Simulation summary

first intermediate in the aqueous cleavage of the Si-N bond of Si(OSiH3)(NH2)2-NHSiH3 (a cluster model of silicon oxynitride) by acid hydrolysis with H3O⁺, 3 further explicit waters, etchant at 1 mol/L, associative path; at this point: adduct by ωB97M-V/SMD//B3LYP-D4 → bond order (Wiberg) of the Si–N linkage to the departing fragment 0.78, IAO charge on the central Si atom 1.77 e, leaving-nitrogen IAO charge -1.18 e
third intermediate in the aqueous cleavage of the Si-N bond of Si(NH2)2F-NHSiH3 (a cluster model of silicon nitride) by acid hydrolysis with H3O⁺, 1 further explicit water, etchant at 1 mol/L, associative path; at this point: adduct by ωB97M-V/SMD//B3LYP-D4 → bond order (Wiberg) of the Si–N linkage to the departing fragment 0.43, IAO charge on the central Si atom 1.83 e, leaving-nitrogen IAO charge -0.93 e
the fourth intermediate in the aqueous cleavage of the Si-N bond of Si(OSiH3)(NH2)2-NHSiH3 (a cluster model of silicon oxynitride) by HF, 3 further explicit waters, etchant at 1 mol/L, associative path; at this point: adduct by ωB97M-V/SMD//B3LYP-D4 → bond order (Wiberg) of the Si–N linkage to the departing fragment 0.41, IAO charge on the central Si atom 1.78 e, leaving-nitrogen IAO charge -0.91 e, Wiberg bond order of the new Si–F bond 0.47
Si(OH)3-N(CH3)2(aq), before any attack on the bond shown by the dash by ωB97M-V/SMD//B3LYP-D4 → bond order (Wiberg) of the Si–N linkage to the departing fragment 0.79, IAO charge on the central Si atom 1.89 e, leaving-nitrogen IAO charge -0.72 e, HOMO level -8.751 eV, LUMO level (possibly a diffuse orbital) 0.744 eV
second transition state in the aqueous cleavage of the Si-N bond of Si(NH2)2F-NHSiH3 (a cluster model of silicon nitride) by acid hydrolysis with H3O⁺, 2 further explicit waters, etchant at 1 mol/L, associative path; at this point: 3 H transfers by ωB97M-V/SMD//B3LYP-D4 → bond order (Wiberg) of the Si–N linkage to the departing fragment 0.78, IAO charge on the central Si atom 1.83 e, leaving-nitrogen IAO charge -1.19 e
silicon nitride cluster model Si(NH2)3-NHSiH3 in the second intermediate state of its Si–N bond-breaking reaction with NH3 in water, 3 further explicit waters, etchant at 1 mol/L, associative path; at this point: adduct by ωB97M-V/SMD//B3LYP-D4 → bond order (Wiberg) of the Si–N linkage to the departing fragment 0.48, IAO charge on the central Si atom 1.67 e, leaving-nitrogen IAO charge -0.99 e
first intermediate in the aqueous cleavage of the Si-N bond of SiF3-N(SiH3)2 (a cluster model of silicon nitride) by water, 3 further explicit waters, in pure water, associative path; at this point: adduct by ωB97M-V/SMD//B3LYP-D4 → bond order (Wiberg) of the Si–N linkage to the departing fragment 0.72, IAO charge on the central Si atom 1.96 e, leaving-nitrogen IAO charge -1.34 e, Wiberg bond order of the new Si–O bond 0.66
first intermediate in the aqueous cleavage of the Si-N bond of SiH(NH2)2-NHSiH3 (a cluster model of hydrogen-rich nitride or polysilazane) by HF2⁻, 3 further explicit waters, etchant at 1 mol/L, associative path; at this point: adduct by ωB97M-V/SMD//B3LYP-D4 → bond order (Wiberg) of the Si–N linkage to the departing fragment 0.76, IAO charge on the central Si atom 1.55 e, leaving-nitrogen IAO charge -1.19 e, Wiberg bond order of the new Si–F bond 0.46
first transition state for NH3-assisted hydrolysis of the Si–N bond in the silicon nitride cluster model Si(OH)3-NH2 in aqueous solution, 3 further explicit waters, etchant at 1 mol/L, associative path; at this point: Si-O forms and H transfer by ωB97M-V/SMD//B3LYP-D4 → bond order (Wiberg) of the Si–N linkage to the departing fragment 0.47, IAO charge on the central Si atom 1.84 e, leaving-nitrogen IAO charge -0.77 e, forming-bond Si–O Wiberg index 0.22
second intermediate in the aqueous cleavage of the Si-N bond of Si(OSiH3)2(NH2)-NHSiH3 (a cluster model of silicon oxynitride) by HF with H3O⁺, 3 further explicit waters, etchant at 1 mol/L, its parts already together, associative path; at this point: adduct by ωB97M-V/SMD//B3LYP-D4 → bond order (Wiberg) of the Si–N linkage to the departing fragment 0.47, IAO charge on the central Si atom 1.90 e, leaving-nitrogen IAO charge -0.94 e, Wiberg bond order of the new Si–F bond 0.58
third transition state in the aqueous cleavage of the Si-N bond of SiF3-N(SiH3)2 (a cluster model of silicon nitride) by two HF, 3 further explicit waters, etchant at 1 mol/L, its parts already together, associative path; at this point: Si-O forms by ωB97M-V/SMD//B3LYP-D4 → bond order (Wiberg) of the Si–N linkage to the departing fragment 0.46, IAO charge on the central Si atom 2.04 e, leaving-nitrogen IAO charge -1.11 e, forming-bond Si–O Wiberg index 0.05
first intermediate in the aqueous cleavage of the Si-N bond of Si(OH)2-NH in the ring Si(OH)2NH(SiH2NH)2 (a cluster model of silicon nitride) by H3PO4, 3 further explicit waters, etchant at 1 mol/L, associative path; at this point: adduct by ωB97M-V/SMD//B3LYP-D4 → bond order (Wiberg) of the Si–N linkage to the departing fragment 0.74, IAO charge on the central Si atom 1.80 e, leaving-nitrogen IAO charge -1.19 e
transition state 1 of the Si(OH)3-N(SiH3)2 + H2F3⁻ reaction in water (Si-N cleavage, silicon nitride cluster model), 3 further explicit waters, etchant at 1 mol/L, associative path; at this point: Si-F forms by ωB97M-V/SMD//B3LYP-D4 → bond order (Wiberg) of the Si–N linkage to the departing fragment 0.73, IAO charge on the central Si atom 1.86 e, leaving-nitrogen IAO charge -1.34 e, forming-bond Si–F Wiberg index 0.19
third transition state for H2SO4-assisted hydrolysis of the Si–N bond in the silicon nitride cluster model Si(NH2)2(OH)-NHSiH3 in aqueous solution, 3 further explicit waters, etchant at 1 mol/L, its parts already together, associative path; at this point: H transfer by ωB97M-V/SMD//B3LYP-D4 → bond order (Wiberg) of the Si–N linkage to the departing fragment 0.61, IAO charge on the central Si atom 1.80 e, leaving-nitrogen IAO charge -1.06 e
fourth intermediate in the aqueous cleavage of the Si-N bond of SiF3-NHSiH3 (a cluster model of silicon nitride) by acetic acid, 3 further explicit waters, etchant at 1 mol/L, associative path; at this point: adduct by ωB97M-V/SMD//B3LYP-D4 → bond order (Wiberg) of the Si–N linkage to the departing fragment 0.44, IAO charge on the central Si atom 1.93 e, leaving-nitrogen IAO charge -0.93 e
the third transition state in the aqueous cleavage of the Si-N bond of Si(NH2)3-NH2 (a cluster model of silicon nitride) by water (helped by NH3), 3 further explicit waters, etchant at 1 mol/L, associative path; at this point: Si-N breaks by ωB97M-V/SMD//B3LYP-D4 → bond order (Wiberg) of the Si–N linkage to the departing fragment 0.20, IAO charge on the central Si atom 1.76 e, leaving-nitrogen IAO charge -0.82 e
transition state in the aqueous cleavage of the Si-N bond of SiH3-NHSiH3 (a cluster model of hydrogen-rich nitride or polysilazane) by H3PO4, 3 further explicit waters, etchant at 1 mol/L, direct path with no adduct; at this point: Si-O forms and Si-N breaks by ωB97M-V/SMD//B3LYP-D4 → bond order (Wiberg) of the Si–N linkage to the departing fragment 0.46, IAO charge on the central Si atom 0.95 e, leaving-nitrogen IAO charge -0.94 e, forming-bond Si–O Wiberg index 0.45
third transition state in the aqueous cleavage of the Si-N bond of Si(NH2)3-NHSiH3 (a cluster model of silicon nitride) by OH⁻ with N(CH3)4⁺, 3 further explicit waters, etchant at 1 mol/L, its parts already together, associative path; at this point: H transfer by ωB97M-V/SMD//B3LYP-D4 → bond order (Wiberg) of the Si–N linkage to the departing fragment 0.49, IAO charge on the central Si atom 1.70 e, leaving-nitrogen IAO charge -1.01 e
transition state 1 of the aqueous Si(NH2)3-NH2 + H3PO4 reaction (Si-N cleavage, silicon nitride cluster model), 3 further explicit waters, etchant at 1 mol/L, associative path; at this point: Si-O forms and H transfer by ωB97M-V/SMD//B3LYP-D4 → bond order (Wiberg) of the Si–N linkage to the departing fragment 0.89, IAO charge on the central Si atom 1.77 e, leaving-nitrogen IAO charge -1.04 e, forming-bond Si–O Wiberg index 0.08
the sixth intermediate in the aqueous cleavage of the Si-N bond of SiF2-NH in the ring SiF2NH(SiH2NH)2 (a cluster model of silicon nitride) by acid hydrolysis with H3O⁺, 3 further explicit waters, etchant at 1 mol/L, associative path; at this point: adduct by ωB97M-V/SMD//B3LYP-D4 → bond order (Wiberg) of the Si–N linkage to the departing fragment 0.45, IAO charge on the central Si atom 1.89 e, leaving-nitrogen IAO charge -0.94 e
the fourth intermediate in the aqueous cleavage of the Si-N bond of Si(NH2)3-N(SiH3)2 (a cluster model of silicon nitride) by HF with HCl, 3 further explicit waters, etchant at 1 mol/L, its parts already together, associative path; at this point: adduct by ωB97M-V/SMD//B3LYP-D4 → bond order (Wiberg) of the Si–N linkage to the departing fragment 0.62, IAO charge on the central Si atom 1.76 e, leaving-nitrogen IAO charge -1.32 e
TS1 for aqueous H3PO4-assisted Si–N hydrolysis of the SiCN model cluster Si(OH)3-N(CH3)2, 3 further explicit waters, etchant at 1 mol/L, associative path; at this point: Si-O forms by ωB97M-V/SMD//B3LYP-D4 → bond order (Wiberg) of the Si–N linkage to the departing fragment 0.49, IAO charge on the central Si atom 1.86 e, leaving-nitrogen IAO charge -0.48 e, forming-bond Si–O Wiberg index 0.23
fourth transition state in the aqueous cleavage of the Si-N bond of Si(NHSiH3)(NH2)2-NHSiH3 (a cluster model of silicon nitride) by HF2⁻, 3 further explicit waters, etchant at 1 mol/L, associative path; at this point: Si-N breaks by ωB97M-V/SMD//B3LYP-D4 → bond order (Wiberg) of the Si–N linkage to the departing fragment 0.10, IAO charge on the central Si atom 1.83 e, leaving-nitrogen IAO charge -1.01 e
transition state in the aqueous cleavage of the Si-N bond of Si(CH3)3-NHSiH3 (a cluster model of SiCN) by F⁻, 3 further explicit waters, etchant at 1 mol/L, direct path with no adduct; at this point: Si-F forms, Si-N breaks and H transfer by ωB97M-V/SMD//B3LYP-D4 → bond order (Wiberg) of the Si–N linkage to the departing fragment 0.44, IAO charge on the central Si atom 1.52 e, leaving-nitrogen IAO charge -1.05 e, forming-bond Si–F Wiberg index 0.35